Within r2SCAN, a Ba3Ga4O9(001) slab (P-1) (terminated by Ga over 3 O, Ba and BaGaO, from the bulk band edges) is found to have a VBM depth below vacuum of 5.74 eV.

a rhombohedral lanthanum cobalt manganite(10-11) slab (terminated by a half-occupied layer of Co over O, from the bulk band edges) was studied in r2SCAN+U, where its VBM depth below vacuum equals 4.15 eV.

Within HSE06, a LaCuW2O8(100) slab (P-1) (terminated by O over O and LaO, from the bulk band edges) is found to have a VBM depth below vacuum of 5.58 eV.

The (101) surface of SrHf(AsO4)2 (C2/m) (ending in 2 O over 2 O and As, from the bulk band edges) was studied in HSE06, where its VBM depth below vacuum equals 8.68 eV.

a ScNbCo2Bi2(010) slab (Pmn2_1) (terminated by ScBi over Co, from the bulk band edges) was studied in HSE06, where its VBM depth below vacuum equals 4.02 eV.

Within r2SCAN+rVV10, the (20-1) surface of C6H2Cl3OTl (C2/c) (ending in Cl over TlHOCl, from the bulk band edges) is found to have a VBM depth below vacuum of 5.09 eV.

a Cu2MoO5(100) slab (C2/m) (terminated by 2 O over Cu, from the bulk band edges) was studied in r2SCAN, where its VBM depth below vacuum equals 6.19 eV.

Within HSE06, a cubic barium zirconate(110) slab (Pm-3m) (terminated by a half-occupied layer of O over BaZrO, from the bulk band edges) is found to have a VBM depth below vacuum of 6.94 eV.

Within r2SCAN, the (011) surface of La2NCl3 (Ibam) (ending in La over Cl, from the bulk band edges) is found to have a VBM depth below vacuum of 4.96 eV.

a CaTi2O4-type magnesium chromite(131) slab (terminated by a half-occupied layer of O over a half-occupied layer of MgO, a half-occupied layer of Cr2O, a half-occupied layer of MgO, a half-occupied layer of O and O, from the bulk band edges) was studied in r2SCAN+U, where its VBM depth below vacuum equals 4.73 eV.

a ZnVO3(101) slab (Cmcm) (terminated by ZnVO3 over ZnVO3, from the bulk band edges) was studied in r2SCAN+U, where its VBM depth below vacuum equals 5.45 eV.

a h-boron nitride(0001) slab (terminated by BN over BN, from the bulk band edges) was studied in r2SCAN+rVV10, where its VBM depth below vacuum equals 6.09 eV.

a MgZnCoF6(10-10) slab (P-31c) (terminated by ZnF2 (out of ZnCoF4) over CoF2 (out of ZnCoF4) and Mg2F4, from the bulk band edges) was studied in r2SCAN+U, where its VBM depth below vacuum equals 6.78 eV.

Within HSE06, an ordered CdTe0.75Se0.25(001) slab (Pmm2) (terminated by a half-occupied layer of Cd over 2 Te, from the bulk band edges) is found to have a VBM depth below vacuum of 5.49 eV.

Within r2SCAN+rVV10, an ordered Mg0.2Hg0.8Te(001) slab (I-4m2) (terminated by a half-occupied layer of Hg over Te, Hg, Te, Hg, Te and Mg, from the bulk band edges) is found to have a VBM depth below vacuum of 5.00 eV.

The (103) surface of niobium nitride (NbN) (I4_1md) (terminated by N over NbN, from the bulk band edges) was studied in r2SCAN, where its VBM depth below vacuum equals 3.97 eV.

Within HSE06, a Ba5Nb4O15(01-11) slab (P-3m1) (terminated by O over Ba, from the bulk band edges) is found to have a VBM depth below vacuum of 4.50 eV.

an Ag2GaBSe4(101) slab (I-4) (terminated by Ag over Se, from the bulk band edges) was studied in r2SCAN, where its VBM depth below vacuum equals 5.35 eV.

Within HSE06, the (112) surface of AlVO4 (I-4) (ending in half a plane of O over 2 O and AlV, from the bulk band edges) is found to have a VBM depth below vacuum of 9.66 eV.

Within HSE06, an AgP15(001) slab (P-1) (terminated by P over 2 P, 2 P, P and P, from the bulk band edges) is found to have a VBM depth below vacuum of 5.51 eV.

The (101) surface of La3CrN5 (I4/mcm) (ending in half a plane of N over N and La, from the bulk band edges) was studied in HSE06, where its VBM depth below vacuum equals 4.14 eV.

a Hf2Pd2InBi(001) slab (I-42d) (terminated by a half-occupied layer of Pd over Hf2InBi, from the bulk band edges) was studied in r2SCAN, where its VBM depth below vacuum equals 4.15 eV.

a SrYAgTe3(011) slab (Cmcm) (terminated by Ag over Te, from the bulk band edges) was studied in r2SCAN+rVV10, where its VBM depth below vacuum equals 5.26 eV.

Within r2SCAN, an Ag2GeS3(010) slab (Cc) (terminated by S over GeS, from the bulk band edges) is found to have a VBM depth below vacuum of 5.64 eV.